Computed values

Bi2MnRhO8 [Cmmm]; r2SCAN; DOS(EF) (with SOC) 0.22 per eV per atom
Pd2TaIn [P4/mmm]; r2SCAN; DOS(EF) (with SOC) 0.64 per eV per atom
monoclinic PtPdBa4I2 [No. 10]; r²SCAN+rVV10; DOS(EF) (with SOC) 0.68 per eV per atom
orthorhombic Sn4PdBa [No. 63]; r2SCAN; DOS(EF) (with SOC) 0.46 per eV per atom
MgTi2MnIr2Ga2 [P-4m2]; r2SCAN; DOS(EF) (with SOC) 0.09 per eV per atom
hexagonal Hf6Si2P [No. 189]; r2SCAN; DOS(EF) (with SOC) 0.22 per eV per atom; E_coh with spin-orbit coupling 6.28 eV/atom
monoclinic Pd4ScSb [No. 12]; r2SCAN; DOS(EF) (with SOC) 0.38 per eV per atom
tetragonal Sn4GaAg3Ca2 [No. 115]; r2SCAN; DOS(EF) (with SOC) 0.22 per eV per atom
triclinic VHgCl3 [No. 2]; r²SCAN+U+rVV10; DOS(EF) (with SOC) 0.40 per eV per atom
orthorhombic VMnTlSe3 [No. 63]; r2SCAN; DOS(EF) (with SOC) 0.21 per eV per atom
trigonal Cu2AcYGe2 [No. 164]; r2SCAN; DOS(EF) (with SOC) 0.24 per eV per atom
tetragonal Au3MoTi4 [No. 123]; r2SCAN; DOS(EF) (with SOC) 0.84 per eV per atom
orthorhombic Sc3Te2 [No. 62]; r2SCAN; DOS(EF) (with SOC) 0.42 per eV per atom
rhombohedral Sn4Zr6Y [No. 166]; r2SCAN; DOS(EF) (with SOC) 0.83 per eV per atom
Re2SbO6 [C2/c]; r2SCAN; DOS(EF) (with SOC) 0.27 per eV per atom
Pd2IrTe6 [C2/m]; r²SCAN+rVV10; DOS(EF) (with SOC) 0.40 per eV per atom